First-principles data

DFT (r2SCAN) predicts that Cu substituting for B in zinc-blende BP (F-43m) (1 in 27) has a lattice constant a of 4.556 Å, a mean distance from the doped site to its 4 nearest neighbours of 2.134 Å and a change in volume per atom of 1.599 %.
DFT (PBEsol) gives Ru replacing Co in EuCo2P2 (I4/mmm, #139) (1 in 10) a substitution energy of 0.22 eV.
DFT (PBEsol) predicts that NaLiMnI3Br (P1, #1) has an energy of formation of -1.06 eV/atom.
optB88-vdW gives a freestanding sheet of Ge2SnF8 (C2/m, #12) (3 layers) a mean electron mass of 1.06 m_e.
WC predicts that Zn substituting for Pd (next to 6 Ag, 2 In and 3 Ni) in PdNiAgIn2 (P3m1) (1 in 6) (remark: doubtful: it includes the strain energy of another functional's geometry) has a substitution energy of 0.12 eV.
DFT (PBEsol) gives a neutral O vacancy (site 2 of 2) in Sr2CdO3 (Immm, #71) (30-atom cell, from the pure elements) a defect formation energy of 4.43 eV.
DFT (r2SCAN) predicts that a neutral Ga vacancy (6-fold site) in MnFe6Ga6 (Immm, #71) (26-atom cell) has a density of states within about 0.4 eV of the Fermi level of 0.424 states/eV per atom, a spin polarisation near the Fermi level of -24.18 %, a net spin moment of the cell of 31.52 μB and a largest spin moment on one atom of 3.650 μB.
r2SCAN+D3(BJ) gives the (010) surface of IrAsTe (Pca21) (18.5 Å film) a calculated smallest direct gap of 0.890 eV.